DFT results

compound	symmetry	case	functional	computed bandgap energy [eV]	experimental value
Ir<sub>8</sub>B<sub>8</sub>I	C2/m, No. 12	-	r²SCAN	0.00	-
K(HNO3)2(NO3)	P1	-	r²SCAN+D3	3.68	-
MgNiO3	P-31c	-	r²SCAN+U+rVV10	1.66	-
Ca<sub>2</sub>La<sub>2</sub>MgC<sub>9</sub>	Pn-3m, No. 224	-	HSE	1.43	-
TaNbSi<sub>2</sub>Sb<sub>2</sub>	P4mm, No. 99	-	r²SCAN	0.00	-
osmium disilicide (OsSi<sub>2</sub>)	Cmce, No. 64	-	HSE	1.43	band gap = 1.4 eV (orthorhombic)
BaNb<sub>2</sub>MoO<sub>6</sub>	Cmcm, No. 63	start: HSE06	G₀W₀@HSE06 with spin-orbit coupling	2.19	-
Bi<sub>2</sub>Mg<sub>8</sub>O<sub>11</sub>	P-1, No. 2	-	HSE	2.75	-
Ga<sub>5</sub>O<sub>7</sub>(OH)	P6<sub>3</sub>mc, No. 186	-	HSE	4.36	-
Hg10TiGe4Te20	I-4	-	HSE	1.10	-
Cs2ZnGeSe4	C2	-	HSE	3.10	-
BaLa<sub>6</sub>ThAs<sub>7</sub>S	P4/mmm, No. 123	-	r²SCAN+rVV10	0.00	-